Simulation summary

Q: What does r2SCAN+rVV10 give for Pt (001) in contact with TeO₂ (101) (remark: this method failed a lab check: a work of adhesion's change between two substrates)?
A: The work of separation is 1.01 J/m2, the work of adhesion (capped at twice the metal surface energy) is 1.01 J/m2 and the contact angle is 127 °.

Q: What does r2SCAN+rVV10 give for the P3̄m1 CaMg₂Sb₂ (0001)/Fd3̄m Si (110) interface, lattice match 3?
A: The work of separation is 1.08 J/m2, the minimum interfacial distance is 2.55 angstrom and the interfacial dipole energy is -1.78 eV.